Simulation summary

Pd8Pt2Bi (C2/m) / DFT-r2SCAN / energy of formation: -0.1 eV per atom
Pb2DyUS6 (R3) / r2SCAN+rVV10 / energy of formation: -1.4 eV per atom
Tl3Re2NBr10 (I4/mmm) / r2SCAN+rVV10 / energy of formation: -0.6 eV per atom
Tl2Ag2ZrS4 (C2/m) / DFT-r2SCAN / energy of formation: -0.8 eV per atom
CsRbCdBr4 (P21/m) / r2SCAN+rVV10 / energy of formation: -1.6 eV per atom
Rh4PdGa5 (P4/mmm) / DFT-r2SCAN / energy of formation: -0.7 eV per atom
V2OF7 (Cm) / r2SCAN+U+rVV10 / energy of formation: -2.8 eV per atom
YRu2IrB (P4/mmm) / DFT-r2SCAN / energy of formation: -0.5 eV per atom
Pd6SnSb2 (P-62m) / DFT-r2SCAN / energy of formation: -0.5 eV per atom
BaSrGa4 (P6/mmm) / DFT-r2SCAN / energy of formation: -0.6 eV per atom
La2Mg3Ga2 (C2/m) / DFT-r2SCAN / energy of formation: -0.4 eV per atom
InNb4O5F (P4/mmm) / DFT-r2SCAN / energy of formation: -2.3 eV per atom